Relaxed structures from a DFT study of the reaction Ge2H6(g) → GeH3* + GeH3* (dissociative adsorption) at the two atoms of one dimer (bare Si and bare Si) on otherwise H-covered Si0.25Ge0.75(001)-2×1, strained to the lattice of Si (−3.0%)

They can include metastable forms and reference structures, such as a clean host or a free molecule. Learned potentials proposed many of the starting structures, and made any amorphous part.

A slab (Ge85H52Si29), relaxed in r2SCAN+rVV10 with the first 64 atoms held:
166
Lattice="15.3748 0 0 0 15.3748 0 0 0 27.5" pbc="T T F"
H 1.922 0.773 6
H 5.766 0.773 6
H 9.609 0.773 6
H 13.453 0.773 6
H 1.922 3.07 6
H 5.766 3.07 6
H 9.609 3.07 6
H 13.453 3.07 6
H 1.922 4.617 6
H 9.609 4.617 6
H 13.453 4.617 6
H 5.766 4.654 6.033
H 1.922 6.914 6
H 5.766 6.877 6.033
H 9.609 6.914 6
H 13.453 6.914 6
H 1.922 8.461 6
H 5.766 8.461 6
H 9.609 8.461 6
H 13.453 8.498 6.033
H 13.453 10.72 6.033
H 1.922 10.758 6
H 5.766 10.758 6
H 9.609 10.758 6
H 1.922 12.342 6.033
H 5.766 12.342 6.033
H 9.609 12.305 6
H 13.453 12.305 6
H 1.922 14.564 6.033
H 5.766 14.564 6.033
H 9.609 14.601 6
H 13.453 14.601 6
Ge 1.922 1.922 7.026
Ge 5.766 1.922 7.026
Ge 9.609 1.922 7.026
Ge 13.453 1.922 7.026
Ge 1.922 5.766 7.026
Si 5.766 5.766 7.026
Ge 9.609 5.766 7.026
Ge 13.453 5.766 7.026
Ge 1.922 9.609 7.026
Ge 5.766 9.609 7.026
Ge 9.609 9.609 7.026
Si 13.453 9.609 7.026
Si 1.922 13.453 7.026
Si 5.766 13.453 7.026
Ge 9.609 13.453 7.026
Ge 13.453 13.453 7.026
Ge 0 1.922 8.456
Ge 3.844 1.922 8.456
Si 7.687 1.922 8.456
Ge 11.531 1.922 8.456
Ge 0 5.766 8.456
Si 3.844 5.766 8.456
Ge 7.687 5.766 8.456
Ge 11.531 5.766 8.456
Ge 0 9.609 8.456
Ge 3.844 9.609 8.456
Ge 7.687 9.609 8.456
Si 11.531 9.609 8.456
Ge 0 13.453 8.456
Ge 3.844 13.453 8.456
Si 7.687 13.453 8.456
Ge 11.531 13.453 8.456
Si 7.657 0.001 9.805
Si 11.568 11.51 9.819
Ge 3.842 0 9.903
Ge 11.584 -0.001 9.908
Si 15.346 0.002 9.87
Ge 7.647 3.817 9.873
Ge 11.558 3.846 9.904
Ge 15.327 3.846 9.9
Ge 3.875 3.875 9.87
Ge 0.006 7.687 9.907
Ge 3.846 7.658 9.879
Ge 7.67 7.686 9.896
Ge 11.571 7.711 9.872
Ge 3.835 11.527 9.905
Si 15.37 11.526 9.859
Ge 7.668 11.558 9.872
Ge 1.922 3.856 11.246
Si 1.879 11.504 11.219
Ge 9.662 11.544 11.213
Ge 9.562 15.349 11.208
Si 1.877 15.356 11.199
Si 13.498 0.025 11.344
Ge 9.589 3.847 11.258
Si 1.936 7.709 11.253
Ge 9.624 7.719 11.269
Ge 13.454 11.527 11.296
Ge 5.804 15.371 11.349
Ge 5.763 3.846 11.408
Ge 13.442 3.823 11.437
Ge 5.761 7.673 11.382
Ge 13.466 7.683 11.392
Ge 5.765 11.541 11.389
Ge 1.914 1.877 12.593
Ge 9.584 1.9 12.632
Ge 1.917 5.805 12.64
Si 1.925 9.614 12.568
Si 9.663 9.647 12.596
Ge 1.924 13.438 12.571
Si 9.59 13.449 12.591
Ge 9.654 5.779 12.673
Si 13.448 1.867 12.807
Ge 5.78 9.596 12.85
Ge 13.431 9.632 12.84
Ge 13.453 13.477 12.768
Ge 5.739 1.907 12.874
Ge 5.785 5.776 12.901
Ge 13.459 5.774 12.909
Ge 5.786 13.464 12.878
Ge 0.046 1.91 14.138
Si 3.709 1.887 14.137
Ge 11.471 1.905 14.144
Ge 0.118 9.582 14.116
Ge 3.721 9.614 14.135
Ge 7.846 9.655 14.129
Ge 0.081 13.439 14.148
Si 7.831 13.442 14.129
Si 3.735 13.465 14.115
Ge 11.421 13.456 14.097
Ge 7.767 1.89 14.23
Si 0.106 5.794 14.17
Ge 3.75 5.756 14.232
Ge 11.412 9.511 14.197
Ge 7.803 5.776 14.274
Ge 11.453 5.897 14.287
Si 8.777 7.739 15.187
Ge 3.114 3.768 15.449
Ge 0.639 3.861 15.429
Si 0.643 7.675 15.418
Ge 10.85 11.522 15.423
Ge 3.173 11.575 15.426
Si 8.42 11.575 15.4
Si 8.39 15.309 15.424
Ge 3.161 15.356 15.422
Ge 8.458 3.812 15.538
Ge 10.939 3.852 15.474
Ge 3.067 7.707 15.482
Ge 0.699 11.51 15.453
Ge 0.681 15.369 15.463
Ge 10.823 15.357 15.453
Si 11.072 7.737 15.812
H 5.954 9.086 16.708
H 0.059 7.723 16.789
H 8.095 7.836 16.843
H 3.789 11.562 16.834
H 7.812 11.553 16.764
H 7.824 15.247 16.803
H 3.764 15.343 16.834
H 3.66 3.707 16.884
H 0.061 3.835 16.852
H 11.499 3.755 16.903
H 3.61 7.787 16.921
H 0.116 11.49 16.873
H 11.414 11.593 16.85
H 11.412 15.319 16.871
H 0.116 15.36 16.891
H 7.894 3.813 16.969
H 5.523 5.371 17
Ge 6.774 8.237 17.668
Ge 5.832 6.117 18.286
H 7.354 9.089 18.791
H 6.864 5.364 19.111
H 4.563 6.337 19.096

A slab (Ge85H52Si29), relaxed in r2SCAN+rVV10 with the first 64 atoms held:
166
Lattice="15.3748 0 0 0 15.3748 0 0 0 27.5" pbc="T T F"
H 1.922 0.773 6
H 5.766 0.773 6
H 9.609 0.773 6
H 13.453 0.773 6
H 1.922 3.07 6
H 5.766 3.07 6
H 9.609 3.07 6
H 13.453 3.07 6
H 1.922 4.617 6
H 9.609 4.617 6
H 13.453 4.617 6
H 5.766 4.654 6.033
H 1.922 6.914 6
H 5.766 6.877 6.033
H 9.609 6.914 6
H 13.453 6.914 6
H 1.922 8.461 6
H 5.766 8.461 6
H 9.609 8.461 6
H 13.453 8.498 6.033
H 13.453 10.72 6.033
H 1.922 10.758 6
H 5.766 10.758 6
H 9.609 10.758 6
H 1.922 12.342 6.033
H 5.766 12.342 6.033
H 9.609 12.305 6
H 13.453 12.305 6
H 1.922 14.564 6.033
H 5.766 14.564 6.033
H 9.609 14.601 6
H 13.453 14.601 6
Ge 1.922 1.922 7.026
Ge 5.766 1.922 7.026
Ge 9.609 1.922 7.026
Ge 13.453 1.922 7.026
Ge 1.922 5.766 7.026
Si 5.766 5.766 7.026
Ge 9.609 5.766 7.026
Ge 13.453 5.766 7.026
Ge 1.922 9.609 7.026
Ge 5.766 9.609 7.026
Ge 9.609 9.609 7.026
Si 13.453 9.609 7.026
Si 1.922 13.453 7.026
Si 5.766 13.453 7.026
Ge 9.609 13.453 7.026
Ge 13.453 13.453 7.026
Ge 0 1.922 8.456
Ge 3.844 1.922 8.456
Si 7.687 1.922 8.456
Ge 11.531 1.922 8.456
Ge 0 5.766 8.456
Si 3.844 5.766 8.456
Ge 7.687 5.766 8.456
Ge 11.531 5.766 8.456
Ge 0 9.609 8.456
Ge 3.844 9.609 8.456
Ge 7.687 9.609 8.456
Si 11.531 9.609 8.456
Ge 0 13.453 8.456
Ge 3.844 13.453 8.456
Si 7.687 13.453 8.456
Ge 11.531 13.453 8.456
Si 7.657 0 9.804
Si 11.565 11.508 9.823
Ge 3.841 0.001 9.902
Ge 11.586 -0.001 9.909
Si 15.347 0.003 9.872
Ge 7.651 3.817 9.871
Ge 11.566 3.845 9.902
Ge 15.329 3.846 9.902
Ge 3.874 3.875 9.868
Ge 0.003 7.687 9.908
Ge 3.844 7.658 9.877
Ge 7.672 7.686 9.895
Ge 11.571 7.712 9.874
Ge 3.831 11.527 9.904
Si 15.366 11.526 9.86
Ge 7.667 11.558 9.872
Ge 1.924 3.86 11.248
Si 1.875 11.507 11.219
Ge 9.657 11.535 11.219
Ge 9.562 15.342 11.205
Si 1.877 15.362 11.201
Si 13.5 0.027 11.348
Ge 9.597 3.839 11.251
Si 1.933 7.713 11.252
Ge 9.624 7.714 11.271
Ge 13.452 11.524 11.302
Ge 5.803 15.37 11.346
Ge 5.764 3.844 11.401
Ge 13.446 3.828 11.444
Ge 5.76 7.675 11.376
Ge 13.465 7.681 11.399
Ge 5.762 11.545 11.384
Ge 1.918 1.883 12.598
Ge 9.588 1.894 12.626
Ge 1.919 5.811 12.639
Si 1.919 9.618 12.567
Si 9.657 9.637 12.609
Ge 1.922 13.442 12.57
Si 9.588 13.445 12.592
Ge 9.67 5.767 12.664
Si 13.455 1.87 12.813
Ge 5.768 9.601 12.84
Ge 13.452 13.477 12.77
Ge 5.738 1.906 12.867
Ge 5.785 5.776 12.886
Ge 13.463 5.776 12.924
Ge 13.428 9.628 12.851
Ge 5.784 13.465 12.876
Ge 0.054 1.919 14.148
Si 3.717 1.893 14.14
Ge 11.471 1.9 14.141
Ge 0.119 9.582 14.123
Ge 3.716 9.621 14.129
Ge 7.823 9.663 14.133
Ge 0.081 13.443 14.149
Si 7.828 13.441 14.128
Si 3.734 13.47 14.112
Ge 11.418 13.453 14.098
Ge 7.766 1.883 14.219
Si 0.117 5.8 14.182
Ge 3.757 5.768 14.221
Ge 7.811 5.767 14.239
Ge 11.405 9.508 14.209
Ge 11.452 5.897 14.3
Si 8.744 7.734 15.175
Ge 0.663 3.868 15.441
Si 0.666 7.681 15.429
Ge 10.842 11.522 15.427
Ge 3.173 11.581 15.424
Si 8.411 11.577 15.407
Si 8.388 15.308 15.421
Ge 3.166 15.36 15.422
Ge 3.144 3.784 15.451
Ge 8.446 3.808 15.523
Ge 10.93 3.844 15.473
Ge 3.095 7.715 15.488
Ge 0.699 11.515 15.453
Ge 0.685 15.372 15.464
Ge 10.821 15.355 15.453
Si 11.033 7.736 15.821
H 7.846 8.015 16.689
H 0.077 7.728 16.799
H 3.79 11.568 16.83
H 7.802 11.559 16.77
H 3.77 15.341 16.833
H 7.819 15.252 16.8
H 3.718 3.747 16.877
H 11.488 3.732 16.903
H 0.086 3.843 16.864
H 7.859 3.807 16.949
H 3.672 7.792 16.911
H 0.118 11.497 16.874
H 11.406 11.597 16.855
H 11.409 15.319 16.871
H 0.123 15.361 16.894
H 6.127 6.306 17.162
Ge 7.15 7.18 17.874
H 9.877 5.44 18.061
H 6.46 8.304 18.642
Ge 8.911 6.053 19.056
H 8.258 4.974 19.909
H 9.615 7.07 19.939
